Calculated properties

Crystal & Space group & Theory & Calculated electronic band gap [eV] \\
\hline
MnAsS4 & C2/m & HSE06 & 0.00 \\
Rh$_{3}$Ge$_{2}$ & #164 & HSE06 & 0.00 \\